Computed values

Formula & Case & Method & Remark & Anharmonic wavenumber (Morse estimate) [cm-1] \\
\hline
OH-terminated amorphous SiO2 (4.1 OH nm⁻²) & band of the O-H stretch of weakly hydrogen-bonded OH bonded to Si (one mode per cell) at the reacting site before the step O-H* + O-HfI3* → (O)2HfI2* + HI (earlier: HfI4 binds at O-H and loses I as HI), 1.5 nm² supercell & r²SCAN+rVV10 & such values missed their lab check in r2SCAN+rVV10; one small patch, and a learned potential made the glass; rough for a hydrogen-bonded group & 3440 \\